Compound & Symmetry & Functional & Result \\
\hline
Tl2In3I5 & C2/m & r2SCAN+rVV10 & distance to the next valence band 0.66 eV \\
Pa2CH2 & P-3m1 & DFT-r2SCAN & states at the Fermi level 0.51 per eV per atom \\
Na3UO4 & I4/mmm & r2SCAN+U & net moment 0.00 μB/atom \\
C14H10Cl2N2 & P2_1/c & r2SCAN+rVV10 & energy above hull 355 meV/atom; cohesive energy 5.10 eV/atom; density 1.57 g/cm³ \\
ordered Mg0.25Hg0.75Te & I-42m & r2SCAN shifted to the HSE06 gap + spin-orbit coupling & refractive index at 589 nm (across c) 3.70; refractive index at 589 nm (along c) 3.68 \\
CsUPuO6 & Imma & DFT-r2SCAN & nearest neighbours (U–O) 2.06 Å; nearest neighbours (Pu–O) 2.09 Å; nearest neighbours (Cs–O) 3.39 Å \\
NbFeRhGa & F-43m & r2SCAN + spin-orbit coupling & magnetic anisotropy constant -0.49 MJ/m³; magnetic anisotropy energy -0.17 meV per magnetic atom \\
Pa2ICl8 & C2/m & r2SCAN+rVV10 & sizes of spin moments (with spin-orbit coupling, Pa) 0.37 μB; net spin moment (with spin-orbit coupling) 0.81 μB per formula unit \\
Eu4Sb2O & I4/mmm & r2SCAN+rVV10 & shear modulus 32.3 GPa; Young's modulus 80.1 GPa; Poisson ratio 0.24; density 7.35 g/cm³; hydrostatic bulk modulus 51.2 GPa; universal anisotropy index 0.28 \\
Fe4AlGe & C2/m & DFT-r2SCAN & states at the Fermi level per eV per atom of its element (Fe 3d) 0.46; states at the Fermi level per eV per atom of its element (Al 3p) 0.19; states at the Fermi level per eV per atom of its element (Ge 4s) 0.029; states at the Fermi level per eV per atom of its element (Ge 4p) 0.20 \\
YTiNbO6 & P-31c & r2SCAN shifted to the HSE06 gap & onset of direct absorption at 1 per μm 5.02 eV; theoretical onset above band gap 0.10 eV; onset of direct absorption at 10 per μm 5.21 eV; direct absorption at 589 nm 0.00 per μm; efficiency of an ideal solar cell 0.5 μm thick by direct absorption 0.0 % \\
RbHgCrF6 & P312 & r2SCAN+U & energy of formation -2.59 eV/atom \\